First-principles data

crystal	space group	method	result
BaAg8Al4	I4/mmm	r²SCAN	C11 135 GPa; C12 56.5 GPa; C13 51.2 GPa; C33 146 GPa; C44 11.3 GPa; C66 25.1 GPa
MgAg₈	I4/mmm, No. 139	r²SCAN	CIELAB lightness L* 98; CIELAB a* -2; color parameter b* 5; metric chroma C*_ab 5
AgCo2F12	P-1	r2SCAN+U+rVV10 shifted to the HSE06 gap	refractive index n for 589 nm light polarised nearly normal to the b–c plane 4.27; refractive index at 589 nm for light polarized at 26° to b 2.72; n(589 nm) at 12° from c 3.03
PtGa₂Al	Cmcm, No. 63	r²SCAN	unscreened free-carrier plasma energy ħω_p 5.44 eV; minimum unscreened ħω_p over polarizations 4.72 eV; energy of the lowest plasmon mode 17.17 eV; solar energy absorption of an opaque layer 39 %; fraction of daylight transmitted by a 10-nm-thick film 14 %; energy width ΔE of the hyperbolic window 0.00 eV
Nb₃Ni₂	I4/mmm, No. 139	r²SCAN	unscreened free-carrier plasma energy ħω_p 4.93 eV; minimum unscreened ħω_p over polarizations 3.55 eV; energy of the lowest plasmon mode 11.28 eV; solar energy absorption of an opaque layer 37 %; fraction of daylight transmitted by a 10-nm-thick film 14 %; energy width ΔE of the hyperbolic window 0.00 eV
GdPSeS3	P21/m	r2SCAN+rVV10	shear elastic modulus 10.7 GPa; elastic modulus (E) 28.4 GPa; Poisson's ratio σ 0.32; density 4.19 g cm⁻³; bulk modulus 22.7 GPa; A^U 4.0
LiLa₂Ge₄Si₂	Cmmm, No. 65	r²SCAN	reflectance dip wavelength 410 nm; reflectance at the dip 48 %
RbBiCrI₆	C2, No. 5	r2SCAN+U+rVV10	E_f -0.76 eV per atom